First-principles data

Ag3 Au1 In1 (11-20) (space group R3m, no. 160), 5.9 Å film by SevenNet-l3i5 (machine-learned potential) -> surface energy γ 0.6 J/m²
FeRhPdZn (space group F-43m), Mn substituting for Fe, 1 in 8 by PBEsol+DMFT -> maximum long-time d-shell magnetic moment in the paramagnetic phase 3.925 μB, maximum equal-time d-shell moment 4.021 μB